bare NiSi(010), in the setting Pnma, whose b is the shortest axis, surface Ni atom (bonded to H and 4 Si, and to Si of the adsorbate; 0.3 Å above the adsorbate-free surface's top heavy atom) beside intact adsorbed SiH(NMe2)3, coverage 0.89 per nm² by r2SCAN+rVV10 (remark: the thin slab distorts; the surface is metastable, as it has a lower form; at best metastable, as a reacted form is lower) -> r(Ni-H) 1.52 Å, minimum Ni–Si bond length 2.28 Å, maximum bond distance r$_{max}$(Ni–Si) 2.41 Å, interatomic distance of the Ni-Si bond (substrate to adsorbate) 2.29 Å